Simulation summary

crystal	space group	case	method	calculated band gap [eV]
monoclinic ordered Sn0.5Ge0.25Si0.25	Pm	(010) slab, 10.6 Å film, hydrogen-capped	LDA	0.94
orthorhombic RaAg2SnS4	I222	(010) slab, 7.2 Å film	PBEsol	1.63